PBEsol predicts that the v_Ir⁰ defect in Cu₂NiIrSc₄ (R-3m, #166) (supercell of 32 atoms) has a D(E) averaged from about 0.4 eV below to about 0.4 eV above EF of 0.734 states/eV per atom.

vdW-DF3-opt2 gives the Ni_Ag defect in AgAu₆ (P4/mmm, #123) (1 out of 4) a D(E) averaged from about 0.4 eV below to about 0.4 eV above EF of 0.314 states/eV per atom.

AM05 predicts that the Ag_Mg defect in MgCaBa (I4mm, #107) (1 out of 9) has a D(E) averaged from about 0.4 eV below to about 0.4 eV above EF of 1.100 states/eV per atom.

rMS-RPBEl predicts that the Oᵢ⁰ defect in RuCr₃V₄ (Pmmm, #47) (supercell of 32 atoms) has a D(E) averaged from about 0.4 eV below to about 0.4 eV above EF of 0.649 states/eV per atom.

r²SCAN gives the Cu_Zn defect in ZnNi₄U (F-43m, #216) (1 out of 4) a D(E) averaged from about 0.4 eV below to about 0.4 eV above EF of 1.165 states/eV per atom.

PBEsol gives the Hᵢ⁰ defect in IrThSi₃ (I4mm, #107) (-2% biaxial epitaxial strain on (001) (ordered-phase indexing), 25-atom simulation cell) a D(E) averaged from about 0.4 eV below to about 0.4 eV above EF of 0.387 states/eV per atom.

HSEsol gives the Cd_Ir defect in IrBa₂O₄ (I4/mmm, #139) (1 out of 5) a D(E) averaged from about 0.4 eV below to about 0.4 eV above EF of 0.275 states/eV per atom.

v2-sregTM gives the Si_Ge defect in Al₃NiY₃Ge₂ (P31m, #157) (1 out of 6) a D(E) averaged from about 0.4 eV below to about 0.4 eV above EF of 0.444 states/eV per atom.